| formula | symmetry | system | method | remark | result |
|---|---|---|---|---|---|
| baddeleyite-type hafnium oxide | - | point defect As(Hf), net spin 1 μB at charge -4 and 0 μB at charge -5 | HSE06 | it has rearranged away from the named sites; one charge is never the lowest (negative U) | configuration coordinate displacement ΔQ for the -4/-5 transition 3.29 amu^½ Å; maximum ionic displacement between the -4 and -5 charge states 0.18 Å |
| wurtzite aluminum nitride | P63mc | point defect Ge(N), net spin 2 μB at charge +3 and 3 μB at charge +2 | HSE06 | one charge is never the lowest (negative U) | configuration coordinate displacement ΔQ for the +3/+2 transition 5.73 amu^½ Å; maximum ionic displacement between the +3 and +2 charge states 0.61 Å |
| diamond cubic silicon | - | Au(Si)–H(i) pair, net spin 2 μB at charge 0 and 1 μB at charge -1 | r²SCAN | the spin is unsure | configuration coordinate displacement ΔQ for the 0/-1 transition 3.52 amu^½ Å; maximum ionic displacement between the 0 and -1 charge states 0.72 Å |
| 4H-silicon carbide | P63mc | point defect Be(C), on the quasi-cubic site of C, net spin 2 μB at charge +2 and 3 μB at charge +1, in a metastable form at charge +2 | r²SCAN | it has rearranged away from the named sites; one charge is never the lowest (negative U) | configuration coordinate displacement ΔQ for the +2/+1 transition 6.03 amu^½ Å; maximum ionic displacement between the +2 and +1 charge states 1.81 Å |
| IGZO (InGaZnO4) | P2/m | Al(Ga)–V(O) pair, with its cations ordered, on the O site with 1 Ga + 3 In neighbours at a mean 2.15 Å, net spin 0 μB at charge +2 and 1 μB at charge +1 | HISS | one charge is never the lowest (negative U); the pair isn't bound at some charges | configuration coordinate displacement ΔQ for the +2/+1 transition 3.74 amu^½ Å; maximum ionic displacement between the +2 and +1 charge states 0.19 Å |
| β-silicon nitride | - | point defect Ga(Si), net spin 1 μB at charge 0 and 0 μB at charge -1 | HISS | - | configuration coordinate displacement ΔQ for the 0/-1 transition 1.34 amu^½ Å; maximum ionic displacement between the 0 and -1 charge states 0.10 Å |
| monoclinic gallium oxide | - | point defect Fe(Ga), on the Ga site with 6 O neighbours at a mean 2.00 Å, net spin 5 μB at charge 0 and 4 μB at charge -1 | HISS | this level is far from its measurements | configuration coordinate displacement ΔQ for the 0/-1 transition 1.45 amu^½ Å; maximum ionic displacement between the 0 and -1 charge states 0.14 Å |
| wurtzite gallium nitride | P63mc | point defect W(Ga), net spin 0 μB at charge +3 and 1 μB at charge +2 | r²SCAN | - | configuration coordinate displacement ΔQ for the +3/+2 transition 1.36 amu^½ Å; maximum ionic displacement between the +3 and +2 charge states 0.08 Å |
| corundum (alumina) | - | point defect Sb(Al), net spin 1 μB at charge +1 and 0 μB at charge 0 | DD-r²SCAN | one charge is never the lowest (negative U) | configuration coordinate displacement ΔQ for the +1/0 transition 1.96 amu^½ Å; maximum ionic displacement between the +1 and 0 charge states 0.14 Å |
| low quartz (silica) | - | point defect As(O), net spin 1 μB at charge +2 and 0 μB at charge +1, in a metastable form at charge +1 | HISS | it has rearranged away from the named sites; a lower state was found | configuration coordinate displacement ΔQ for the +2/+1 transition 2.20 amu^½ Å; maximum ionic displacement between the +2 and +1 charge states 0.14 Å |
| zinc-blende indium phosphide | F-43m | point defect Ga(P), net spin 3 μB at charge +1 and 2 μB at charge 0 | r²SCAN | the same atoms are lower as another defect; the spin is unsure | configuration coordinate displacement ΔQ for the +1/0 transition 2.99 amu^½ Å; maximum ionic displacement between the +1 and 0 charge states 0.11 Å |
| zinc-blende SiGe | - | point defect S(Si), an ordered alloy, net spin 0 μB at charge +2 and 1 μB at charge +1 | DD-r²SCAN | - | configuration coordinate displacement ΔQ for the +2/+1 transition 0.62 amu^½ Å; maximum ionic displacement between the +2 and +1 charge states 0.02 Å |
| diamond-cubic Ge | Fd-3m | Rh on Ge's site, net spin 0 μB at charge +1 and 1 μB at charge 0 | r²SCAN | - | configuration coordinate displacement ΔQ for the +1/0 transition 0.64 amu^½ Å; maximum ionic displacement between the +1 and 0 charge states 0.02 Å |
| V_As centre in the near-interface region of Al2O3 on cation-terminated In0.5Ga0.5As(001) | - | 4.8 Å into the In0.5Ga0.5As from interface 2, the lower cation-terminated (001) face of In0.5Ga0.5As against Al2O3, at a site bonded to 2 Ga + 2 In | HSE06 | one site in one model; one charge is only metastable; this method missed its lab check; includes rebonding | configuration coordinate displacement ΔQ for the +3/+1 transition 21.9 amu^½ Å |
| O vacancy adjacent to the Si(001)/SiO2 interface in model 2 | - | 2.5 Å into the amorphous SiO2 from interface 1, at a site bonded to 2 Si | HSE06 | one site in one model; one charge is only metastable; this method missed its lab check | configuration coordinate displacement ΔQ for the +2/+1 transition 3.7 amu^½ Å |
| C | Fd-3m | F on C's site, net spin 2 μB at charge -1 and 1 μB at charge -2 | DD-r²SCAN | - | configuration coordinate displacement ΔQ for the -1/-2 transition 0.63 amu^½ Å; maximum ionic displacement between the -1 and -2 charge states 0.13 Å |
| hafnium silicate (HfSiO4) | I41/amd | point defect H(i), net spin 1 μB at charge 0 and 0 μB at charge -1 | DD-r²SCAN | one charge is never the lowest (negative U) | configuration coordinate displacement ΔQ for the 0/-1 transition 3.04 amu^½ Å; maximum ionic displacement between the 0 and -1 charge states 0.74 Å |